DFT results

1. bare Rh(111), surface Rh atom (bonded to 9 Rh, and to C of the adsorbate; level with the adsorbate-free surface's top heavy atom; one of 3 alike) beside intact adsorbed CH3, coverage 1.01 per nm²: RPBE ΔSCF on r2SCAN+rVV10 geometries Rh 3d5/2 core-level binding energy relative to EF (calibrated against one experimental peak) 306.94 eV, binding energy offset of the rhodium 3d5/2 photoemission peak from the substrate's own peak -0.28 eV